Relaxed structures from a DFT study of an N vacancy near the interface of pseudomorphic Al0.5Ga0.5N on GaN(0001)

They can include metastable forms and reference structures, such as a clean host or a free molecule. Learned potentials proposed many of the starting structures, and made any amorphous part.

A periodic cell (Al40Ga120N159, charge +1), relaxed in HSE06:
319
Lattice="12.7344 0 0 0 11.0283 0 0 0 25.6158" pbc="T T T"
N 0.026 1.841 0.718
N 6.343 1.84 0.719
N 9.547 1.837 0.677
N 1.599 4.571 0.675
N 4.763 4.573 0.719
N 7.951 4.593 0.675
N 11.146 4.596 0.719
N 0.005 7.351 0.677
N 3.184 7.353 0.719
N 6.354 7.35 0.677
N 9.551 7.354 0.72
N 1.608 10.132 0.718
N 4.757 10.127 0.675
N 7.956 10.111 0.72
N 11.143 10.109 0.676
Ga 4.767 0.915 1.349
Ga 7.962 0.918 1.347
Ga 11.138 0.912 1.334
Ga 3.175 3.668 1.349
Ga 9.544 3.676 1.333
Ga 1.589 6.429 1.335
Ga 4.774 6.434 1.349
Ga 7.952 6.432 1.332
Ga 11.146 6.439 1.345
Ga 6.362 9.188 1.334
Ga 9.554 9.193 1.346
Ga 12.728 9.191 1.334
Ga 1.605 0.928 1.359
Ga 6.374 3.681 1.351
Ga 12.733 3.681 1.351
Ga 3.187 9.188 1.351
N 1.601 0.924 3.297
N 4.764 0.922 3.29
N 7.956 0.921 3.296
N 11.142 0.919 3.288
N 0 3.677 3.298
N 3.18 3.665 3.29
N 6.368 3.677 3.299
N 9.547 3.676 3.289
N 1.59 6.427 3.289
N 4.774 6.429 3.297
N 7.955 6.433 3.289
N 11.144 6.436 3.297
N 0 9.191 3.288
N 3.184 9.188 3.298
N 6.36 9.191 3.289
N 9.551 9.193 3.297
Ga 6.37 1.842 3.936
Ga 9.55 1.84 3.934
Ga 12.728 1.841 3.935
Ga 1.585 4.596 3.939
Ga 4.779 4.594 3.936
Ga 7.961 4.598 3.936
Ga 11.137 4.597 3.933
Ga 3.181 7.347 3.935
Ga -0.001 7.352 3.935
Ga 6.367 7.352 3.935
Ga 9.548 7.353 3.931
Ga 1.591 10.103 3.935
Ga 4.773 10.103 3.939
Ga 7.957 10.108 3.933
Ga 11.142 10.109 3.935
Ga 3.183 1.838 3.956
N 0 1.837 5.886
N 3.182 1.838 5.897
N 6.363 1.837 5.886
N 9.549 1.838 5.887
N 1.592 4.594 5.888
N 4.772 4.593 5.887
N 7.957 4.595 5.889
N 11.141 4.594 5.887
N 0 7.352 5.887
N 3.182 7.352 5.888
N 6.364 7.352 5.887
N 9.549 7.352 5.886
N 1.591 10.11 5.886
N 4.773 10.111 5.888
N 7.956 10.109 5.886
N 11.142 10.109 5.888
Ga 1.588 0.917 6.533
Ga 4.776 0.918 6.533
Ga 7.958 0.918 6.527
Ga 11.14 0.918 6.527
Ga 3.182 3.678 6.534
Ga 6.366 3.676 6.529
Ga 9.549 3.676 6.527
Ga 12.731 3.676 6.528
Ga 1.59 6.433 6.528
Ga 4.773 6.433 6.528
Ga 7.958 6.434 6.527
Ga 11.14 6.433 6.526
Ga 3.181 9.189 6.529
Ga 6.366 9.19 6.527
Ga 9.549 9.189 6.526
Ga 12.732 9.19 6.527
N 1.589 0.918 8.486
N 4.774 0.918 8.484
N 7.956 0.918 8.482
N 11.141 0.919 8.48
N 3.182 3.676 8.484
N 6.364 3.675 8.483
N 9.549 3.676 8.48
N 12.732 3.675 8.483
N 1.59 6.432 8.481
N 4.773 6.432 8.483
N 7.957 6.433 8.48
N 11.14 6.433 8.482
N 3.181 9.19 8.483
N 6.365 9.19 8.48
N 9.548 9.19 8.482
N 12.733 9.19 8.48
Ga 3.183 1.838 9.121
Ga 6.365 1.837 9.122
Ga 9.55 1.838 9.117
Ga 12.73 1.837 9.122
Ga 1.59 4.595 9.12
Ga 4.773 4.594 9.123
Ga 7.958 4.595 9.117
Ga 11.139 4.594 9.12
Ga 3.18 7.351 9.121
Ga 6.366 7.352 9.118
Ga 9.547 7.351 9.12
Ga 12.733 7.352 9.118
Ga 1.588 10.107 9.122
Ga 4.774 10.108 9.12
Ga 7.956 10.108 9.12
Ga 11.141 10.109 9.117
N 3.183 1.839 11.075
N 6.362 1.836 11.079
N 9.551 1.838 11.072
N 12.73 1.836 11.079
N 1.592 4.596 11.074
N 4.771 4.593 11.08
N 7.959 4.596 11.073
N 11.138 4.593 11.078
N 0 7.353 11.073
N 3.179 7.35 11.079
N 6.367 7.353 11.073
N 9.546 7.35 11.078
N 1.587 10.107 11.08
N 4.775 10.11 11.074
N 7.954 10.107 11.078
N 11.143 10.11 11.072
Ga 1.591 0.919 11.707
Ga 4.771 0.917 11.718
Ga 7.959 0.919 11.706
Ga 11.138 0.917 11.717
Ga -0.001 3.676 11.707
Ga 3.179 3.674 11.718
Ga 6.367 3.676 11.707
Ga 9.546 3.674 11.716
Ga 1.587 6.431 11.717
Ga 4.775 6.434 11.707
Ga 7.954 6.431 11.716
Ga 11.142 6.434 11.705
Ga 3.183 9.191 11.707
Ga 6.363 9.188 11.717
Ga 9.55 9.191 11.705
Ga 12.729 9.188 11.717
N 1.62 0.936 13.662
N 4.743 0.901 13.686
N 7.987 0.936 13.661
N 11.11 0.901 13.685
N 0.029 3.693 13.662
N 3.151 3.658 13.686
N 6.395 3.693 13.662
N 9.518 3.658 13.684
N 1.559 6.415 13.685
N 7.926 6.415 13.684
N 4.804 6.45 13.661
N 11.171 6.45 13.66
N 3.212 9.208 13.662
N 6.335 9.172 13.685
N 9.579 9.207 13.66
N 12.702 9.172 13.685
Ga 0 1.839 14.278
Al 3.18 1.837 14.266
Ga 6.367 1.839 14.278
Al 9.547 1.837 14.264
Al 1.589 4.594 14.265
Ga 4.776 4.596 14.278
Al 7.956 4.594 14.264
Ga 11.142 4.596 14.277
Ga 3.184 7.353 14.277
Al 6.364 7.351 14.264
Ga 9.551 7.353 14.276
Al 12.731 7.351 14.264
Ga 1.592 10.11 14.278
Al 4.772 10.108 14.265
Ga 7.96 10.11 14.277
Al 11.139 10.108 14.264
N 3.149 1.819 16.166
N 9.516 1.819 16.162
N 0.027 1.854 16.239
N 6.393 1.854 16.239
N 1.558 4.576 16.164
N 4.802 4.611 16.24
N 7.925 4.576 16.162
N 11.169 4.611 16.237
N 6.333 7.333 16.162
N 12.7 7.333 16.162
N 3.21 7.368 16.238
N 9.577 7.368 16.237
N 1.618 10.126 16.24
N 4.741 10.091 16.164
N 7.986 10.125 16.237
N 11.108 10.09 16.162
Al 1.595 0.922 16.8
Ga 4.764 0.913 16.803
Al 7.963 0.921 16.797
Ga 11.131 0.913 16.8
Al 0.002 3.679 16.797
Ga 3.172 3.67 16.803
Al 6.371 3.679 16.796
Ga 9.54 3.67 16.8
Ga 1.58 6.428 16.8
Al 4.779 6.437 16.797
Ga 7.948 6.428 16.801
Al 11.145 6.436 16.797
Al 3.187 9.192 16.797
Ga 6.357 9.184 16.8
Al 9.554 9.192 16.797
Ga 12.722 9.184 16.8
N 1.624 0.939 18.701
N 7.992 0.938 18.695
N 0.031 3.696 18.695
N 6.4 3.696 18.695
N 4.808 6.453 18.695
N 11.174 6.453 18.695
N 3.216 9.208 18.696
N 9.583 9.21 18.695
N 4.741 0.901 18.771
N 11.108 0.9 18.764
N 3.15 3.657 18.771
N 9.517 3.657 18.764
N 1.558 6.415 18.764
N 7.926 6.415 18.764
N 6.334 9.171 18.764
N 12.7 9.171 18.764
Ga 0.002 1.843 19.323
Al 3.176 1.834 19.329
Ga 6.378 1.843 19.322
Al 9.543 1.835 19.327
Al 1.581 4.594 19.323
Ga 4.785 4.602 19.322
Al 7.954 4.593 19.327
Ga 11.147 4.601 19.326
Al 6.361 7.349 19.327
Al 12.726 7.348 19.327
Ga 3.189 7.355 19.326
Ga 9.557 7.357 19.327
Ga 1.596 10.109 19.323
Al 4.769 10.102 19.324
Ga 7.966 10.113 19.327
Al 11.134 10.105 19.327
N 3.147 1.817 21.242
N 9.514 1.818 21.224
N 1.553 4.577 21.224
N 7.923 4.575 21.224
N 6.331 7.332 21.225
N 12.697 7.331 21.224
N 4.74 10.085 21.224
N 11.106 10.089 21.225
N 0.025 1.856 21.293
N 6.399 1.856 21.293
N 4.806 4.614 21.293
N 11.171 4.613 21.293
N 3.212 7.368 21.294
N 9.579 7.37 21.294
N 1.619 10.123 21.293
N 7.987 10.127 21.295
Al 1.58 0.913 21.835
Ga 4.78 0.904 21.828
Ga 3.172 3.688 21.827
Al 7.966 0.92 21.858
Ga 11.127 0.912 21.855
Al -0.001 3.68 21.855
Al 6.374 3.681 21.855
Ga 9.539 3.671 21.856
Ga 1.578 6.431 21.855
Al 4.78 6.439 21.857
Ga 7.949 6.428 21.856
Al 11.144 6.436 21.858
Al 3.186 9.19 21.855
Ga 6.36 9.181 21.856
Al 9.554 9.192 21.859
Ga 12.719 9.181 21.855
N 1.619 0.935 23.755
N 4.741 0.9 23.822
N 7.99 0.94 23.759
N 11.109 0.9 23.82
N 0.034 3.696 23.755
N 3.149 3.657 23.821
N 6.401 3.696 23.755
N 9.515 3.657 23.819
N 1.557 6.409 23.82
N 4.808 6.45 23.758
N 7.922 6.415 23.819
N 11.177 6.455 23.757
N 3.217 9.209 23.756
N 6.328 9.173 23.821
N 9.584 9.212 23.757
N 12.702 9.171 23.82
Al 3.179 1.836 24.193
Ga 6.38 1.848 24.381
Al 9.546 1.838 24.392
Ga 12.728 1.848 24.38
Al 1.579 4.593 24.39
Ga 4.79 4.601 24.381
Al 7.957 4.596 24.391
Ga 11.143 4.601 24.381
Al 12.729 7.349 24.392
Ga 3.187 7.351 24.381
Al 6.362 7.35 24.391
Ga 9.554 7.356 24.383
Ga 1.596 10.1 24.38
Al 4.768 10.1 24.39
Ga 7.963 10.111 24.383
Al 11.137 10.106 24.392

A periodic cell (Al40Ga120N159, net moment 1 μB), relaxed in HSE06:
319
Lattice="12.7344 0 0 0 11.0283 0 0 0 25.6158" pbc="T T T"
N 9.555 1.839 0.68
N 12.715 1.835 0.711
N 6.406 1.863 0.72
N 1.66 4.531 0.701
N 4.824 4.639 0.722
N 7.979 4.613 0.682
N 11.166 4.59 0.726
N 0.012 7.319 0.683
N 3.195 7.365 0.729
N 6.367 7.392 0.685
N 9.561 7.355 0.726
N 1.572 10.074 0.71
N 7.961 10.12 0.727
N 11.138 10.097 0.678
N 4.745 10.199 0.7
Ga 1.632 0.929 1.236
Ga 11.137 0.906 1.333
Ga 0.032 3.666 1.347
Ga 6.398 3.698 1.349
Ga 9.561 3.675 1.333
Ga 1.616 6.402 1.336
Ga 7.955 6.449 1.335
Ga 11.153 6.427 1.349
Ga 3.185 9.214 1.347
Ga 6.345 9.236 1.339
Ga 9.551 9.193 1.349
Ga 12.722 9.165 1.334
Ga 7.975 0.928 1.352
Ga 4.737 1.07 1.352
Ga 3.305 3.592 1.359
Ga 4.792 6.463 1.354
N 1.615 0.931 3.242
N 4.779 0.93 3.314
N 7.967 0.927 3.307
N 11.147 0.918 3.293
N 0.011 3.679 3.301
N 3.195 3.683 3.32
N 6.38 3.687 3.306
N 9.557 3.679 3.295
N 1.597 6.432 3.295
N 4.784 6.444 3.308
N 7.96 6.441 3.296
N 11.149 6.436 3.304
N 0 9.189 3.293
N 3.189 9.196 3.301
N 6.366 9.202 3.297
N 9.553 9.195 3.304
Ga 0.017 1.834 3.906
Ga 3.186 1.844 3.94
Ga 6.375 1.849 3.937
Ga 9.561 1.843 3.934
Ga 1.6 4.598 3.933
Ga 4.789 4.605 3.94
Ga 7.97 4.604 3.935
Ga 11.151 4.595 3.93
Ga 0.008 7.353 3.932
Ga 3.187 7.358 3.931
Ga 6.373 7.364 3.935
Ga 9.555 7.356 3.931
Ga 1.595 10.124 3.906
Ga 4.777 10.119 3.932
Ga 7.961 10.116 3.933
Ga 11.147 10.111 3.933
N 0.007 1.838 5.875
N 3.184 1.841 5.896
N 6.372 1.844 5.896
N 9.556 1.842 5.892
N 1.595 4.599 5.893
N 4.782 4.601 5.898
N 7.965 4.6 5.893
N 11.148 4.597 5.889
N 0.005 7.355 5.89
N 3.186 7.357 5.891
N 6.372 7.359 5.894
N 9.555 7.355 5.891
N 1.593 10.117 5.875
N 4.778 10.114 5.893
N 7.962 10.113 5.893
N 11.145 10.112 5.891
Ga 1.593 0.921 6.523
Ga 4.779 0.923 6.524
Ga 7.963 0.923 6.526
Ga 11.15 0.923 6.518
Ga 0.005 3.675 6.519
Ga 3.188 3.681 6.523
Ga 6.373 3.682 6.529
Ga 9.556 3.68 6.525
Ga 1.595 6.436 6.524
Ga 4.778 6.44 6.526
Ga 7.963 6.438 6.525
Ga 11.147 6.435 6.523
Ga 0.005 9.195 6.517
Ga 3.183 9.197 6.519
Ga 6.369 9.196 6.526
Ga 9.553 9.193 6.525
N 1.592 0.92 8.484
N 4.777 0.922 8.483
N 7.961 0.921 8.486
N 11.145 0.921 8.478
N 0.001 3.676 8.481
N 3.185 3.678 8.482
N 6.369 3.679 8.488
N 9.553 3.678 8.483
N 1.593 6.435 8.482
N 4.776 6.437 8.486
N 7.96 6.436 8.484
N 11.144 6.435 8.484
N 0.002 9.193 8.478
N 3.183 9.193 8.482
N 6.368 9.193 8.484
N 9.552 9.192 8.485
Ga 0 1.839 9.117
Ga 3.185 1.841 9.114
Ga 6.367 1.839 9.118
Ga 9.554 1.84 9.114
Ga 1.594 4.597 9.113
Ga 4.775 4.597 9.118
Ga 7.962 4.598 9.117
Ga 11.144 4.596 9.116
Ga 0.002 7.355 9.113
Ga 3.183 7.355 9.117
Ga 6.369 7.356 9.116
Ga 9.551 7.353 9.117
Ga 1.591 10.11 9.117
Ga 4.776 10.112 9.114
Ga 7.959 10.111 9.118
Ga 11.146 10.112 9.112
N 3.185 1.84 11.073
N 6.364 1.837 11.079
N 9.553 1.84 11.072
N 12.731 1.837 11.078
N 1.593 4.596 11.072
N 4.772 4.594 11.079
N 7.961 4.597 11.074
N 11.14 4.594 11.078
N 0.001 7.354 11.072
N 3.18 7.352 11.078
N 6.369 7.354 11.074
N 9.547 7.351 11.079
N 1.588 10.108 11.078
N 4.776 10.111 11.073
N 7.955 10.108 11.079
N 11.144 10.111 11.071
Ga 1.592 0.92 11.704
Ga 4.771 0.918 11.715
Ga 7.96 0.921 11.704
Ga 11.139 0.918 11.715
Ga 0.001 3.677 11.704
Ga 3.18 3.675 11.715
Ga 6.368 3.678 11.705
Ga 9.548 3.675 11.715
Ga 1.588 6.432 11.714
Ga 4.776 6.435 11.705
Ga 7.956 6.432 11.716
Ga 11.143 6.434 11.703
Ga 3.184 9.192 11.705
Ga 6.363 9.19 11.715
Ga 9.552 9.192 11.704
Ga 12.731 9.189 11.715
N 1.619 0.936 13.66
N 4.742 0.901 13.684
N 7.986 0.936 13.66
N 11.109 0.9 13.684
N 0.028 3.693 13.66
N 3.151 3.658 13.684
N 6.395 3.693 13.661
N 9.518 3.658 13.684
N 1.559 6.415 13.683
N 4.803 6.45 13.66
N 7.926 6.415 13.685
N 11.17 6.45 13.659
N 3.211 9.207 13.66
N 6.334 9.172 13.684
N 9.578 9.207 13.659
N 12.701 9.171 13.683
Ga -0.001 1.838 14.277
Al 3.179 1.836 14.265
Ga 6.366 1.839 14.278
Al 9.546 1.836 14.264
Al 1.588 4.593 14.264
Ga 4.775 4.596 14.278
Al 7.954 4.593 14.265
Ga 11.142 4.596 14.277
Al 12.73 7.35 14.264
Ga 3.183 7.352 14.278
Al 6.363 7.351 14.265
Ga 9.55 7.353 14.277
Ga 1.591 10.109 14.277
Al 4.771 10.108 14.265
Ga 7.958 10.11 14.277
Al 11.138 10.107 14.264
N 3.146 1.817 16.162
N 9.512 1.817 16.161
N 0.024 1.853 16.237
N 6.391 1.853 16.238
N 1.556 4.574 16.161
N 4.8 4.61 16.238
N 7.921 4.574 16.163
N 11.167 4.609 16.236
N 6.33 7.332 16.163
N 12.698 7.33 16.16
N 3.208 7.366 16.237
N 9.575 7.366 16.236
N 1.616 10.123 16.237
N 4.739 10.089 16.162
N 7.982 10.124 16.237
N 11.105 10.088 16.16
Al 1.592 0.919 16.8
Ga 4.761 0.911 16.805
Al 7.958 0.92 16.801
Ga 11.127 0.911 16.802
Al 0.001 3.678 16.799
Ga 3.17 3.669 16.805
Al 6.367 3.677 16.802
Ga 9.537 3.669 16.804
Ga 1.579 6.425 16.805
Al 4.776 6.434 16.802
Ga 7.945 6.426 16.805
Al 11.143 6.434 16.8
Al 3.185 9.19 16.799
Ga 6.353 9.183 16.805
Al 9.55 9.191 16.8
Ga 12.719 9.181 16.802
N 1.618 0.934 18.696
N 7.984 0.936 18.696
N 0.029 3.695 18.694
N 6.395 3.693 18.699
N 4.804 6.449 18.699
N 11.17 6.449 18.695
N 3.214 9.205 18.695
N 9.577 9.206 18.694
N 4.737 0.898 18.766
N 11.101 0.896 18.761
N 3.147 3.654 18.766
N 9.513 3.655 18.764
N 1.556 6.41 18.765
N 7.921 6.413 18.765
N 6.328 9.17 18.766
N 12.695 9.165 18.761
Al 3.171 1.831 19.331
Ga 6.367 1.84 19.336
Al 9.537 1.832 19.331
Ga 12.731 1.841 19.325
Al 1.582 4.587 19.335
Ga 4.777 4.596 19.337
Al 7.948 4.59 19.334
Ga 11.145 4.597 19.334
Al 6.356 7.347 19.335
Al 12.723 7.342 19.333
Ga 3.186 7.353 19.336
Ga 9.553 7.354 19.334
Ga 1.593 10.104 19.326
Al 4.763 10.104 19.335
Ga 7.96 10.111 19.335
Al 11.129 10.101 19.33
N 3.136 1.811 21.227
N 9.504 1.815 21.223
N 1.556 4.566 21.231
N 7.918 4.574 21.226
N 6.325 7.332 21.229
N 12.696 7.32 21.226
N 4.731 10.091 21.231
N 11.099 10.082 21.222
N 0.014 1.854 21.284
N 6.385 1.852 21.301
N 4.796 4.607 21.303
N 11.168 4.608 21.295
N 3.208 7.365 21.298
N 9.576 7.366 21.295
N 1.613 10.112 21.285
N 7.98 10.123 21.297
Al 1.573 0.907 21.833
Ga 4.752 0.913 21.867
Al 7.955 0.919 21.866
Ga 11.12 0.907 21.858
Al 0 3.674 21.865
Ga 3.168 3.659 21.869
Al 6.369 3.678 21.867
Ga 9.535 3.667 21.864
Ga 1.578 6.418 21.871
Al 4.775 6.434 21.869
Ga 7.942 6.427 21.866
Al 11.142 6.43 21.866
Al 3.182 9.189 21.866
Ga 6.347 9.185 21.871
Al 9.547 9.189 21.865
Ga 12.713 9.173 21.859
N 1.58 0.91 23.72
N 4.713 0.914 23.847
N 7.982 0.939 23.758
N 11.092 0.889 23.814
N 0.038 3.691 23.761
N 6.404 3.7 23.759
N 9.515 3.655 23.822
N 1.562 6.394 23.833
N 7.918 6.419 23.825
N 11.173 6.446 23.76
N 4.807 6.451 23.761
N 3.214 9.209 23.761
N 6.315 9.183 23.831
N 9.574 9.207 23.759
N 12.686 9.151 23.816
N 3.151 3.622 23.851
Al 3.113 1.793 24.357
Al 9.538 1.833 24.398
Ga 12.714 1.835 24.381
Ga 6.37 1.851 24.395
Al 1.596 4.571 24.419
Ga 4.789 4.598 24.397
Al 7.958 4.598 24.4
Ga 11.149 4.592 24.392
Al 12.73 7.332 24.401
Ga 3.189 7.353 24.395
Al 6.357 7.36 24.403
Ga 9.554 7.354 24.391
Ga 1.579 10.088 24.382
Al 4.753 10.122 24.419
Ga 7.957 10.115 24.392
Al 11.13 10.098 24.395

A periodic cell (Al40Ga120N159, charge -1), relaxed in HSE06:
319
Lattice="12.7344 0 0 0 11.0283 0 0 0 25.6158" pbc="T T T"
N 9.562 1.839 0.683
N 12.684 1.832 0.699
N 6.454 1.879 0.725
N 1.702 4.504 0.722
N 7.999 4.627 0.687
N 11.18 4.586 0.731
N 4.863 4.681 0.727
N 0.017 7.299 0.688
N 3.201 7.375 0.737
N 6.375 7.42 0.694
N 9.568 7.355 0.731
N 1.551 10.042 0.7
N 7.965 10.125 0.734
N 11.134 10.088 0.677
N 4.738 10.249 0.723
Ga 1.69 0.958 1.078
Ga 11.142 0.902 1.331
Ga 0.058 3.652 1.341
Ga 6.416 3.71 1.349
Ga 9.575 3.674 1.333
Ga 1.634 6.381 1.337
Ga 7.956 6.461 1.337
Ga 3.183 9.239 1.342
Ga 9.551 9.193 1.35
Ga 12.722 9.153 1.331
Ga 6.331 9.27 1.343
Ga 7.987 0.933 1.357
Ga 4.727 1.207 1.392
Ga 3.414 3.523 1.397
Ga 11.159 6.419 1.351
Ga 4.802 6.482 1.358
N 1.644 0.946 3.192
N 7.984 0.933 3.317
N 11.159 0.919 3.295
N 0.023 3.684 3.301
N 6.394 3.695 3.316
N 9.568 3.682 3.299
N 1.605 6.44 3.3
N 7.969 6.447 3.302
N 11.156 6.438 3.31
N 4.795 6.457 3.319
N 0.006 9.194 3.294
N 3.198 9.203 3.304
N 6.376 9.209 3.305
N 9.56 9.198 3.309
N 4.807 0.932 3.361
N 3.209 3.708 3.368
Ga 0.049 1.83 3.875
Ga 9.578 1.846 3.934
Ga 3.199 1.852 3.93
Ga 6.392 1.856 3.948
Ga 1.612 4.605 3.933
Ga 4.802 4.618 3.95
Ga 7.982 4.609 3.935
Ga 11.165 4.594 3.925
Ga 0.018 7.36 3.927
Ga 3.193 7.368 3.927
Ga 6.383 7.375 3.935
Ga 9.564 7.359 3.931
Ga 4.785 10.127 3.933
Ga 7.968 10.123 3.934
Ga 11.156 10.114 3.928
Ga 1.606 10.151 3.874
N 0.019 1.84 5.864
N 3.191 1.845 5.904
N 9.568 1.847 5.897
N 6.387 1.852 5.912
N 1.599 4.606 5.903
N 4.797 4.61 5.914
N 7.977 4.606 5.899
N 11.157 4.6 5.892
N 0.012 7.36 5.892
N 3.192 7.362 5.895
N 6.382 7.364 5.9
N 9.563 7.359 5.895
N 1.6 10.125 5.863
N 4.786 10.114 5.904
N 7.97 10.118 5.899
N 11.152 10.115 5.892
Ga 1.602 0.925 6.515
Ga 4.786 0.928 6.516
Ga 7.975 0.928 6.527
Ga 11.164 0.928 6.508
Ga 0.014 3.674 6.51
Ga 3.195 3.686 6.515
Ga 6.385 3.688 6.533
Ga 9.566 3.684 6.522
Ga 1.602 6.441 6.521
Ga 4.786 6.448 6.526
Ga 7.971 6.443 6.524
Ga 11.156 6.438 6.518
Ga 0.016 9.202 6.506
Ga 3.186 9.203 6.511
Ga 6.376 9.201 6.526
Ga 9.562 9.198 6.522
N 1.597 0.923 8.484
N 4.784 0.925 8.484
N 7.968 0.923 8.492
N 11.152 0.924 8.476
N 0.006 3.677 8.481
N 3.191 3.682 8.483
N 6.377 3.683 8.496
N 9.559 3.681 8.485
N 1.598 6.439 8.485
N 4.782 6.442 8.491
N 7.966 6.439 8.487
N 11.149 6.437 8.485
N 0.008 9.196 8.475
N 3.186 9.197 8.481
N 6.374 9.196 8.489
N 9.558 9.194 8.487
Ga 0.006 1.841 9.113
Ga 3.191 1.844 9.107
Ga 6.373 1.842 9.115
Ga 9.562 1.843 9.111
Ga 1.599 4.599 9.107
Ga 4.78 4.601 9.114
Ga 7.969 4.601 9.116
Ga 11.151 4.598 9.112
Ga 0.007 7.359 9.108
Ga 3.187 7.36 9.113
Ga 6.375 7.359 9.115
Ga 9.557 7.356 9.115
Ga 1.596 10.114 9.112
Ga 4.78 10.116 9.109
Ga 7.965 10.113 9.117
Ga 11.152 10.115 9.106
N -0.001 1.838 11.077
N 3.187 1.841 11.071
N 6.366 1.838 11.08
N 9.556 1.841 11.072
N 1.595 4.598 11.07
N 4.774 4.596 11.079
N 7.964 4.599 11.076
N 11.142 4.595 11.077
N 0.003 7.356 11.07
N 3.182 7.353 11.078
N 6.371 7.355 11.076
N 9.55 7.352 11.079
N 1.59 10.109 11.077
N 4.778 10.112 11.072
N 7.958 10.109 11.08
N 11.147 10.112 11.069
Ga 1.595 0.921 11.7
Ga 4.773 0.919 11.711
Ga 7.962 0.922 11.702
Ga 11.142 0.918 11.712
Ga 0.003 3.678 11.7
Ga 3.182 3.676 11.711
Ga 6.37 3.679 11.702
Ga 9.55 3.676 11.713
Ga 1.59 6.433 11.71
Ga 4.778 6.436 11.702
Ga 7.958 6.434 11.715
Ga 11.146 6.435 11.7
Ga 3.186 9.193 11.701
Ga 6.365 9.191 11.713
Ga 9.554 9.193 11.701
Ga 12.733 9.19 11.711
N 1.618 0.935 13.657
N 4.741 0.9 13.681
N 7.985 0.935 13.658
N 11.108 0.899 13.681
N 0.027 3.692 13.657
N 3.15 3.657 13.681
N 6.394 3.692 13.659
N 9.516 3.657 13.682
N 1.558 6.414 13.679
N 4.803 6.449 13.659
N 7.925 6.414 13.684
N 11.169 6.449 13.657
N 3.21 9.206 13.658
N 6.333 9.171 13.682
N 9.577 9.206 13.657
N 12.7 9.17 13.681
Al 3.178 1.835 14.262
Ga 6.365 1.838 14.276
Al 9.544 1.835 14.263
Ga 12.732 1.838 14.274
Al 1.587 4.592 14.261
Ga 4.774 4.595 14.277
Al 7.953 4.592 14.265
Ga 11.141 4.595 14.275
Al 6.361 7.35 14.265
Al 12.729 7.348 14.261
Ga 3.182 7.351 14.276
Ga 9.549 7.352 14.277
Ga 1.59 10.108 14.275
Al 4.77 10.107 14.262
Ga 7.957 10.109 14.276
Al 11.136 10.106 14.261
N 3.142 1.815 16.157
N 9.507 1.815 16.158
N 0.019 1.85 16.232
N 6.386 1.851 16.234
N 1.552 4.572 16.155
N 4.796 4.607 16.235
N 7.917 4.572 16.161
N 11.162 4.607 16.232
N 6.326 7.329 16.162
N 12.694 7.325 16.156
N 3.205 7.362 16.233
N 9.571 7.364 16.234
N 1.612 10.119 16.233
N 4.735 10.086 16.157
N 7.978 10.122 16.234
N 11.1 10.084 16.156
Al 1.587 0.916 16.797
Ga 4.757 0.909 16.804
Al 7.952 0.918 16.802
Ga 11.121 0.908 16.799
Ga 3.166 3.666 16.804
Al 6.363 3.674 16.805
Ga 9.532 3.667 16.805
Al 12.732 3.677 16.797
Ga 1.575 6.421 16.806
Al 4.772 6.43 16.805
Ga 7.94 6.423 16.808
Al 11.139 6.431 16.8
Al 3.183 9.186 16.798
Ga 6.348 9.181 16.808
Al 9.545 9.188 16.8
Ga 12.714 9.177 16.8
N 1.61 0.929 18.688
N 7.974 0.932 18.695
N 0.024 3.694 18.687
N 6.387 3.688 18.699
N 4.798 6.443 18.699
N 11.164 6.445 18.692
N 3.211 9.199 18.688
N 9.568 9.202 18.692
N 4.729 0.893 18.759
N 11.091 0.891 18.753
N 3.141 3.65 18.759
N 9.506 3.652 18.762
N 1.551 6.404 18.763
N 7.914 6.409 18.765
N 6.32 9.166 18.765
N 12.685 9.158 18.754
Al 3.164 1.827 19.33
Ga 6.356 1.835 19.346
Al 9.527 1.827 19.333
Ga 12.72 1.839 19.318
Al 1.578 4.581 19.341
Ga 4.768 4.59 19.348
Al 7.94 4.585 19.339
Ga 11.139 4.592 19.337
Ga 3.18 7.348 19.342
Al 6.348 7.344 19.342
Ga 9.547 7.349 19.339
Al 12.718 7.335 19.336
Ga 1.587 10.095 19.319
Al 4.755 10.102 19.341
Ga 7.951 10.107 19.341
Al 11.122 10.096 19.329
N 3.122 1.803 21.214
N 9.491 1.811 21.22
N 1.553 4.557 21.232
N 7.909 4.57 21.228
N 6.316 7.33 21.232
N 12.69 7.309 21.224
N 4.721 10.091 21.231
N 11.089 10.075 21.216
N 6.369 1.847 21.305
N 12.729 1.853 21.264
N 4.785 4.599 21.308
N 11.16 4.602 21.293
N 3.201 7.358 21.299
N 9.568 7.36 21.296
N 1.603 10.094 21.265
N 7.969 10.119 21.297
Al 1.553 0.895 21.807
Ga 4.727 0.915 21.896
Al 7.941 0.916 21.873
Ga 11.108 0.901 21.858
Ga 3.159 3.636 21.9
Al 6.358 3.673 21.879
Ga 9.527 3.661 21.87
Al 12.73 3.668 21.869
Ga 1.574 6.406 21.883
Al 4.766 6.427 21.879
Ga 7.933 6.424 21.875
Al 11.136 6.423 21.872
Al 3.174 9.184 21.872
Ga 6.331 9.186 21.884
Al 9.537 9.185 21.869
Ga 12.706 9.164 21.86
N 1.52 0.874 23.658
N 7.967 0.937 23.759
N 11.068 0.879 23.806
N 0.036 3.685 23.76
N 6.4 3.698 23.764
N 9.51 3.651 23.824
N 1.561 6.379 23.841
N 4.802 6.448 23.765
N 7.91 6.419 23.829
N 11.166 6.436 23.762
N 12.669 9.13 23.81
N 3.208 9.206 23.762
N 6.3 9.188 23.84
N 9.562 9.201 23.76
N 4.682 0.922 23.862
N 3.145 3.592 23.867
Ga 6.348 1.847 24.41
Al 9.525 1.828 24.404
Ga 12.698 1.821 24.375
Al 1.607 4.547 24.444
Ga 4.777 4.587 24.414
Al 7.952 4.596 24.409
Ga 11.15 4.583 24.399
Ga 9.55 7.349 24.397
Al 12.727 7.317 24.409
Ga 3.185 7.352 24.406
Al 6.347 7.364 24.414
Ga 1.56 10.078 24.377
Al 4.735 10.141 24.445
Ga 7.946 10.116 24.401
Al 11.121 10.089 24.396
Al 3.02 1.736 24.454
